First-principles data

Compound	Symmetry	System	Method	Remark	Result	experimental value
trigonal Cd₃SSeTe	P3m1	+1.5% (0001) biaxial strain	PET-OMat-S (machine-learned potential)	-	lowest optical phonon at the zone centre (negative if imaginary) 28.02 cm⁻¹	-
orthorhombic RhCu₃	Cmmm	+1.5% (001) biaxial strain	DFT (PBEsol)	-	lowest optical phonon at the zone centre (negative if imaginary) 87.19 cm⁻¹	-
2H-ZnS	-	hexagonal wurtzite as starting point	r2SCAN meta-GGA	-	lowest optical phonon at the zone centre (negative if imaginary) 71.87 cm⁻¹; mean electronic relative permittivity 5.381; long-wavelength refractive index (mean over directions) 2.320; birefringence (extraordinary less ordinary index) 0.024	ZnS (phase not stated): electronic permittivity = 5.13 (square of refractive index), refractive index = 2.36 (at 600 nm); ZnS (wurtzite, P63mc): size of the birefringence = 0.02
TiW	Cmmm	-	DFT (PBE)	-	lowest optical phonon at the zone centre (negative if imaginary) 144.9 cm⁻¹	-
TlAlPAs	P3m1	-	DFT (PBE)	-	lowest optical phonon at the zone centre (negative if imaginary) 51.77 cm⁻¹	-
tetragonal ScCu₂	I4/mmm	+0.8% (001) biaxial strain	PET-MAD-S 1.6 (machine-learned potential)	-	lowest optical phonon at the zone centre (negative if imaginary) 153.3 cm⁻¹	-
trigonal NiAl₂	P3̄m1	-	rVV10	doubtful: differences from other cells or methods may come from unequal k-meshes, smearings or other settings	lowest optical phonon at the zone centre (negative if imaginary) 165.3 cm⁻¹	-
B3NPAs	P3m1	-	PET-MAD-S 1.6 (machine-learned potential)	-	lowest optical phonon at the zone centre (negative if imaginary) 161.2 cm⁻¹	-
tetragonal La₂RuAlO₆	I4/m	-	MACE-MPA-0 (machine-learned potential)	-	lowest optical phonon at the zone centre (negative if imaginary) -96.28 cm⁻¹	-
rock-salt InAs	Fm-3m	+1.6% biaxial strain in the (111) plane	DFT (PBEsol)	-	lowest optical phonon at the zone centre (negative if imaginary) 113.4 cm⁻¹	-
cubic NiCuAl	F4̄3m	-	EAM (force field)	-	lowest optical phonon at the zone centre (negative if imaginary) 191.5 cm⁻¹	-
Ga4TeSSe2	-	sheet	DFT (PBEsol)	-	lowest optical phonon at the zone centre (negative if imaginary) 51.32 cm⁻¹	-
monoclinic LaScTa₂O₈	Cm	-	MACE-MPA-0 (machine-learned potential)	-	lowest optical phonon at the zone centre (negative if imaginary) 64.32 cm⁻¹	-
fluorite-type SnO₂	-	with the lattice vectors of ZrO₂	DFT (PBEsol)	-	lowest optical phonon at the zone centre (negative if imaginary) 322.2 cm⁻¹	-
orthorhombic In₂GaN₂As	Imm2	-	DFT (PBEsol)	-	lowest optical phonon at the zone centre (negative if imaginary) 65.06 cm⁻¹	-
ordered In₀.₅Ga₀.₅Te	-	nanosheet	PET-OMAD-S+D3(BJ) (machine-learned potential)	-	lowest optical phonon at the zone centre (negative if imaginary) 32.37 cm⁻¹	-